DFT results

When B4 Co1 Mg1 (space group Cmmm) is calculated with LDA, the computed band gap is 0.0 eV.
When popovite (Cu5O2(AsO4)2) is calculated with r²SCAN+U (remark: without LO-TO splitting), the highest phonon wavenumber at q = 0 (without LO–TO splitting) is 836 cm-1.
When Cr1 N1 O5 Ti2 V1 (space group P1) is calculated with r2SCAN, the computed band gap is 0.6 eV.
We ran Boltzmann equation in r²SCAN+rVV10 on ordered WTe0.5S1.5 (space group R3m) (temperature: 300) and found that its mean phonon thermal conductivity κph at 300 K calculated using r2SCAN with van der Waals corrections is 28.38 W/mK, its lattice contribution to the thermal conductivity along the least conducting axis at 300 K, calculated by solving the BTE with the r²SCAN functional is 2.31 W/mK, its lattice thermal conductivity anisotropy ratio κ_max/κ_min at 300 K (BTE, r2SCAN) is 17.89, its mean relative phonon linewidth at 300 K (BTE, r2SCAN) is 0.19 % and its off-diagonal fraction κOD/κL at 300 K (BTE, r2SCAN) is 0.32 %.
When Pd1 Pt3 S4 (space group P42/m) (temperature: 300) is calculated with Boltzmann equation in PET-MAD, on a structure that the potential relaxed and DFT didn't, the isotropic average of the lattice thermal conductivity κl at 300 K from MLP-based BTE calculations is 22.73 W/mK, the largest principal value of the lattice thermal conductivity tensor at 300 K (machine learning interatomic potential, phonon BTE) is 23.18 W/mK, the lattice thermal conductivity along the least conductive direction at 300 K (BTE, machine-learned potential) is 21.83 W/mK, the max/min LTC anisotropy at 300 K (MLIP-BTE) is 1.06, the mean phonon thermal conductivity κph at 300 K for isotopically pure material (Boltzmann transport, machine-learned force field) is 24.82 W/mK and the mean frequency-normalised phonon linewidth at 300 K from MLIP-based Boltzmann transport is 0.25 %.
When Ag1 Bi3 (space group Imm2) is calculated with r²SCAN+rVV10, from the Fermi surface, the direction-averaged plasma frequency is 5.93 eV.
When CsTlZrTe3 (space group P21/c) is calculated with r2SCAN, the ΔEf is -1.0 eV atom⁻¹.
When FeCo3Ni4 (space group Amm2) is calculated with PBEsol, the mean current spin polarization ⟨P⟩ (e-ph scattering only) is 94 %, the maximum spin polarization of the phonon-limited current over all directions is 95 %, the magnitude of the average transport spin polarization (electron–phonon scattering only) is 94 % and the phonon-limited electrical resistivity at 300 K in the lowest-resistivity direction is 2.24 micro-ohm cm.
We ran r2SCAN on a (111)-oriented Mg4 O34 Zr15 surface (space group P-1) (remark: perhaps lowered by a distortion) and found that its surface energy is 1.4 J m⁻².
We ran r2SCAN on As2 Cd1 Mg2 (space group I41/acd) and found that its κL along the highest-κ direction at 300 K (r2SCAN, BTE) is 1.45 W/mK.
We ran linear response in r²SCAN on Ca3YCuSi7 (space group P-6m2) (spin-orbit: if heavy) and found that its dimensionless e-ph coupling constant is 0.68.
When AlB2-type HfB2 (space group P6/mmm) is calculated with r²SCAN, from the Fermi surface, the direction-averaged plasma frequency is 4.86 eV.
When Ca1 Cr1 O7 P2 (space group P21/c) (element: Ca) is calculated with a learned potential, harmonic, on a structure that the potential relaxed and DFT didn't, the lowest Γ-point optical phonon frequency from a machine-learned potential (negative if imaginary) is 75 cm-1, the highest zone-centre mode wavenumber from an ML force field neglecting LO/TO splitting is 1217 cm-1, the MLIP-predicted frequency of the softest cell-doubling mode (negative for an unstable mode) is 46 cm-1, the largest imaginary phonon frequency from a machine-learning potential (given as negative, 0 if none) is 0 cm-1, the upper limit of the phonon spectrum predicted by an ML potential is 1219 cm-1 and the mean phonon frequency ⟨ω⟩ (MLIP) is 497 cm-1.
We ran a thermal average over PBEsol's bands (fitted to HSE06's, with spin-orbit coupling) on chalcopyrite CuBS2 (carriers: both) and found that its conduction-band conductivity mass m*σ based on HSE06 band energies is 0.420 m_e and its HSE06 hole conductivity mass m*_cond is 0.812 m_e.
When rhodium vanadate (RhVO4) (space group P21212) is calculated with r²SCAN+U, the magnetization is 0.00 T.
We ran r²SCAN+U on a (20-1)-oriented Cu2 O11 Ta4 surface (space group C2/c) and found that its surface energy is 1.3 J m⁻².
We ran the bands' velocities (r²SCAN, with PBEsol's spin-orbit correction) on Zr4B4BiS (space group P-6m2) (spin-orbit: if heavy) and found that its r²SCAN intraband plasma frequency with spin-orbit coupling correction, if any is 4.25 eV.
When Au6 Ge3 P12 Si6 Sn1 (space group R3m) (temperature: 300) is calculated with Boltzmann equation in the hybrid HSE06, the HSE06 Boltzmann-transport lattice thermal conductivity κl along the poorest-conducting direction at 300 K is 0.38 W/mK, the κL,max/κL,min at 300 K (HSE06, BTE) is 1.60, the mean relative phonon linewidth at 300 K (HSE06) is 6.1 % and the coherence fraction κC/κL at 300 K (HSE06, BTE) is 43.10 %.
When LiGaTi2O6 (space group Cm) is calculated with r2SCAN, the total (electronic + ionic) dielectric constant is 25.
When CsBiInCl6 (space group F-43m) is calculated with r2SCAN, the root-mean-square band velocity at EF is 6.21 10⁵ m/s, the plasma frequency along the a axis is 2.56 eV, the ωp (E ∥ b) is 2.56 eV and the ωp,c is 2.56 eV.
When Al2 Mg1 O10 Ti3 (space group P-1) is calculated with r2SCAN, the modulus of elasticity in shear is 106 GPa and the elastic modulus (E) is 269 GPa.
We ran HSE06 on In2AsP (space group P3m1) and found that its computed minimum direct band gap is 0.88 eV.
When Al1 Be1 Sr2 (space group R3m) is calculated with LDA, the ΔEf is 0.1 eV atom⁻¹.
When a (100)-oriented P1 Pt1 Ta4 surface (space group P4/mcc) is calculated with r2SCAN, the surface energy is 2.5 J m⁻².
We ran HSE06+D3 on Ga2 Sb4 Si1 Zn1 (space group I-42m) and found that its atomic volume is 27 Å³ per atom.
When magnesium metavanadate (MgV2O6) (space group C2/m) (temperature: 300) is calculated with Boltzmann equation in PET-MAD, on a structure that the potential relaxed and DFT didn't, the isotropic average of the lattice thermal conductivity κl at 300 K from MLP-based BTE calculations is 4.55 W/mK, the largest principal value of the lattice thermal conductivity tensor at 300 K (machine learning interatomic potential, phonon BTE) is 6.19 W/mK, the lattice thermal conductivity along the least conductive direction at 300 K (BTE, machine-learned potential) is 3.12 W/mK, the max/min LTC anisotropy at 300 K (MLIP-BTE) is 1.98, the mean phonon thermal conductivity κph at 300 K for isotopically pure material (Boltzmann transport, machine-learned force field) is 4.56 W/mK and the mean frequency-normalised phonon linewidth at 300 K from MLIP-based Boltzmann transport is 3.89 %.
We ran r2SCAN on Mg2OS (space group Pmmn) and found that its modulus of elasticity in shear is 64 GPa and its elastic modulus (E) is 158 GPa.
When Al3 Re5 (space group P4/mmm) is calculated with r2SCAN (remark: the magnetic order is undecided), the magnetization M is 0.1 μB per atom.
When Rb2AgAlSb2 (space group Ibam) is calculated with r²SCAN+rVV10, the E_compound − E_competing phases is 5 meV atom⁻¹.
We ran Boltzmann equation in PET-MAD, on a structure that the potential relaxed and DFT didn't on CsZnInTe3 (space group P41212) (temperature: 300) and found that its isotropic average of the lattice thermal conductivity κl at 300 K from MLP-based BTE calculations is 0.85 W/mK, its largest principal value of the lattice thermal conductivity tensor at 300 K (machine learning interatomic potential, phonon BTE) is 1.20 W/mK, its lattice thermal conductivity along the least conductive direction at 300 K (BTE, machine-learned potential) is 0.67 W/mK, its max/min LTC anisotropy at 300 K (MLIP-BTE) is 1.80, its mean phonon thermal conductivity κph at 300 K for isotopically pure material (Boltzmann transport, machine-learned force field) is 0.85 W/mK and its mean frequency-normalised phonon linewidth at 300 K from MLIP-based Boltzmann transport is 1.82 %.
We ran r2SCAN on a (01-17)-oriented Be2 C3 Ti2 surface (space group P-3m1) and found that its E_vac − EF is 4.5 eV.
When Be2 In1 Li1 Te4 (space group I-4) is calculated with r²SCAN+rVV10, the modulus of elasticity in shear is 24 GPa and the elastic modulus (E) is 60 GPa.